First-principles data

PBEsol run on IrCuZnGa, (100) film, about 10 Å thick finished: work function = 4.6 eV
HISS run on (100) Ir4CuGa3 surface (I4/mmm), 10.6 Å thick finished: work function = 5.1 eV
r2SCAN run on (100) RuIr2Cu2Al4 surface (I-4m2), 8.1 Å thick finished: density of states within about 0.2 eV of the Fermi level = 0.530 states/eV per atom
PBEsol run on Ba2SiS4 (Ama2), neutral S-on-Si antisite, 28-atom cell, from the pure elements finished: formation energy = 4.0 eV
HSEsol run on MgNi4Al8 (C2/m), neutral Ni-on-Al antisite (14-fold site), 26-atom cell finished: density of states within about 0.4 eV of the Fermi level = 0.291 states/eV per atom
r2SCAN run on Ba2CuAg3O4 (C2/m) finished: hole mass (harmonic mean over directions) = 0.844 m_e, median energy of the optical transitions = 5.460 eV, energy of mixing from BaCu2O2 and BaAg2O2 in the I41/amd structure = -3.074 meV/atom
r2SCAN+rVV10 run on Ga2GeTe (I-42d), (110) surface, 4.2 Å film (remark: doubtful: it includes the strain energy of another functional's geometry) finished: surface energy = 0.6 J/m²
DD-r2SCANH run on Hg2Mo2O7 (P-1), Ag-on-Hg substitution (Ag(Hg)) (site 2 of 2), substituted fraction x = 1/8 finished: theoretical gap between filled and empty levels = 1.575 eV, net spin moment of the cell = 0.997 μB, largest spin moment on one atom = 0.288 μB
r2SCAN+D3(BJ) run on InGaPAs (R3m) finished: theoretical widest gap near the Fermi level = 0.486 eV, theoretical gap between filled and empty levels = 0.486 eV
PBEsol run on GdOs2 (P6_3/mmc), neutral Os vacancy (V(Os)) (site 2 of 2), 36-site supercell finished: mean outward shift of the defect site's first shell of neighbours = 0.012 Å, largest shift of a host atom = 0.126 Å
PBEsol run on (100) MnAuO3 surface (P2_1/m), 17.8 Å thick (remark: not the ground state) finished: net magnetic moment = 0.7 μB per atom
r2SCAN run on (11-20) VMo3Ga2C2 surface (P3m1), 7.5 Å thick finished: work function = 4.0 eV
r2SCAN run on HfWN (P3m1), neutral W-on-Hf antisite (W(Hf)), 27-site supercell finished: density of states within about 0.4 eV of the Fermi level = 0.385 states/eV per atom
HSE06 run on Ba2PI (R-3m), neutral Ba vacancy (V(Ba)), 28-site supercell finished: theoretical widest gap near the Fermi level = 1.187 eV, theoretical gap between filled and empty levels = 0.614 eV, net spin moment of the cell = 2 μB, largest spin moment on one atom = 0.238 μB
r2SCAN run on Y8CN3 (R-3m), La-on-Y substitution (La(Y)) (next to 3 N), substituted fraction x = 1/32 finished: substitution energy = 0.5 eV
BEEF-vdW run on Cd8O2SeS5 (Pm) finished: formation energy = -0.8 eV per atom